Computed values

## AgCu3O4 (P4_2/m, tetragonal)
r2SCAN results
mean phonon frequency (Ag): 110 cm-1
mean phonon frequency (Cu): 230 cm-1
mean phonon frequency (O): 422 cm-1

## α-nickel pyrophosphate (P2_1/c, monoclinic)
r²SCAN+U results
mean phonon frequency (Ni): 212 cm-1
mean phonon frequency (P): 648 cm-1
mean phonon frequency (O): 536 cm-1

## KNaThF6 (P-3, trigonal)
r2SCAN results
mean phonon frequency (K): 135 cm-1
mean phonon frequency (Na): 178 cm-1
mean phonon frequency (Th): 133 cm-1
mean phonon frequency (F): 259 cm-1

## CoSi(BO3)2 (R-3)
r²SCAN+U results
mean phonon frequency (Co): 202 cm-1
mean phonon frequency (Si): 497 cm-1
mean phonon frequency (B): 915 cm-1
mean phonon frequency (O): 583 cm-1